Crystal, System, Method, Remark, Work function Φ of the uncoated substrate [eV]
bare Al(111) substrate, "ordered monolayer of the carboxylic acid C7HF5O2 (R-COOH → RCOO* + ½ H2, R = pentafluorophenyl), Γ = 3.63 molecules nm⁻², 2/cell", r2SCAN+rVV10 on rev-vdW-DF2 geometries, not checked against measurements, 4.16
bare Ir(111), "ordered monolayer of the carboxylic acid C5H10O2 (R-COOH → RCOO* + ½ H2, R = butyl), 3.93 molecules per nm², 1 per cell", rev-vdW-DF2, not checked against measurements, 5.78